{"compound": "Sc5O2", "space_group": "C2/c", "method": "r2SCAN+rVV10", "DFT (r2SCAN+rVV10) work of adhesion to the nickel (111) surface [J/m2]": 3.60}
{"compound": "Ta4AlC3", "space_group": "P63/mmc", "method": "r2SCAN+rVV10", "DFT (r2SCAN+rVV10) work of adhesion to the nickel (111) surface [J/m2]": 5.43}
{"compound": "Ga4SiO8", "space_group": "C2/m", "method": "r2SCAN+rVV10", "DFT (r2SCAN+rVV10) work of adhesion to the nickel (111) surface [J/m2]": 0.73}
{"compound": "rutile NbO2", "space_group": "P42/mnm", "method": "r2SCAN+rVV10", "DFT (r2SCAN+rVV10) work of adhesion to the nickel (111) surface [J/m2]": 1.65, "r2SCAN+rVV10 interfacial energy with Ni(111) [J/m2]": 2.30, "r2SCAN+rVV10 wetting ratio with Ni(111)": 0.33}